Calculated properties

TM predicts that LiAuSe (space group Cmcm) has a mh* (harmonic average over directions) of 0.457 m0.
r²SCAN predicts that NaTaO3 (space group R3c) (remark: doubtful) has a mh* (harmonic average over directions) of 6.156 m0.
PBEsol+D3(BJ) gives Cs2BiSbTe4 (space group Pm) (1:1 superlattice) (remark: doubtful) a mh* (harmonic average over directions) of 1.131 m0.
HSE gives chalcopyrite MgSiAs2 (space group I-42d) a mh* (harmonic average over directions) of 0.257 m0.
HSE predicts that LiLa2AuO2TeS (space group Pmm2) (1:1 superlattice) has a mh* (harmonic average over directions) of 0.445 m0.
GGA-PBEsol predicts that RhSbS (space group P213) has a mh* (harmonic average over directions) of 0.399 m0.
GGA-PBEsol gives CsLaS2 (space group R-3m) (remark: doubtful) a mh* (harmonic average over directions) of 0.762 m0.
HSE predicts that magnesium metastannate (MgSnO3) (space group Cmcm) (remark: doubtful) has a mh* (harmonic average over directions) of 1.947 m0.
GGA-PBEsol gives ordered GaP0.5As0.5 (space group Cm) a mh* (harmonic average over directions) of 0.189 m0.
r²SCAN predicts that delafossite copper gallium oxide (remark: doubtful) has a mh* (harmonic average over directions) of 1.882 m0.
HSE predicts that YScN2 (space group P4/nmm) (2:2 superlattice) has a mh* (harmonic average over directions) of 0.357 m0.
SOGGA predicts that ordered CaCd0.5Zn0.5Se2 (space group Pmm2) has a mh* (harmonic average over directions) of 1.310 m0.
r2SCAN+D3(BJ) predicts that ordered GaTe0.25Se0.25S0.5 (space group P3m1) (2:2 superlattice) has a mh* (harmonic average over directions) of 0.276 m0.
GGA-PBEsol gives ordered CaGe0.5Si0.5N2 (space group I-4) a mh* (harmonic average over directions) of 0.968 m0.
HSE predicts that K6OSeS (space group P3m1) (1:1 superlattice) has a mh* (harmonic average over directions) of 1.283 m0 and an optical transition energy (median) of 7.045 eV.
r2SCAN+rVV10 predicts that NiPtO4 (space group P-3m1) (3 + 3 superlattice) has a mh* (harmonic average over directions) of 2.549 m0.
r²SCAN gives cadmium germanium nitride (CdGeN2) (space group I-42d) (remark: doubtful) a mh* (harmonic average over directions) of 0.332 m0.
GGA-PBEsol predicts that NbCoSi (space group F-43m) has a mh* (harmonic average over directions) of 0.545 m0, a Hill shear modulus of 114.1 GPa, a polycrystalline Young's modulus (Hill) of 289.7 GPa, a C11 of 363.2 GPa, a C12 of 132.9 GPa and a C44 of 113.4 GPa.
GLLB-SC predicts that PbSnSSe (space group Cm) has a mh* (harmonic average over directions) of 0.323 m0.
r²SCAN gives Sr2SbBr (space group R-3m) a mh* (harmonic average over directions) of 0.546 m0.
HSE predicts that K6OS2 (space group P-3m1) has a mh* (harmonic average over directions) of 1.443 m0 and an optical transition energy (median) of 7.322 eV.
vdW-DF3-opt2 predicts that ferroelectric LiTaO3 (space group R3c) (remark: doubtful) has a mh* (harmonic average over directions) of 1.885 m0.
r2SCAN+D3(BJ) gives PNBrCl (space group Cm) (2:2 superlattice) a mh* (harmonic average over directions) of 2.681 m0.
HISS gives MgZnS2 (space group P3m1) (3 + 3 superlattice) a mh* (harmonic average over directions) of 0.637 m0, a Hill shear modulus of 27.43 GPa, a polycrystalline Young's modulus (Hill) of 72.83 GPa, a Hill-averaged Poisson ratio of 0.328, a longitudinal wave speed cL in a polycrystal of 5.934 km s⁻¹ and an aggregate shear-wave velocity VS of 3.005 km s⁻¹.
r²SCAN predicts that ordered Mg0.5Zn0.5Se (space group P-42_1m) (2:2 superlattice) has a mh* (harmonic average over directions) of 0.839 m0.
r²SCAN gives AgAuAl2S4 (space group P3m1) (2:2 superlattice) (remark: doubtful) a mh* (harmonic average over directions) of 1.209 m0.
HSE predicts that wurtzite-derived Mg2PN3 has a mh* (harmonic average over directions) of 1.092 m0.
WC gives CsRhS2 (space group R-3m) a mh* (harmonic average over directions) of 0.999 m0.
r²SCAN predicts that ordered Sc0.5In0.5N (space group Pmm2) (3:3 superlattice) has a mh* (harmonic average over directions) of 0.599 m0, a Hill shear modulus of 50.13 GPa, a polycrystalline Young's modulus (Hill) of 134.7 GPa, a Hill-averaged Poisson ratio of 0.344, a longitudinal wave speed cL in a polycrystal of 6.382 km s⁻¹ and an aggregate shear-wave velocity VS of 3.114 km s⁻¹.
GGA-PBEsol predicts that Ca2ZrSiO6 (space group P4/mmm) (1:1 superlattice) (remark: doubtful) has a mh* (harmonic average over directions) of 1.237 m0.
r2SCAN-L gives wurtzite gallium phosphide (space group P6_3mc) a mh* (harmonic average over directions) of 0.286 m0. Experiment gives GaP (F-43m) a hole mass of 0.67 m_e (300 K).
GGA-PBEsol gives AuAlS2 (space group P3m1) a mh* (harmonic average over directions) of 0.510 m0 and a highest phonon frequency at q = 0 for the cell used in the calculation of 454.6 1/cm.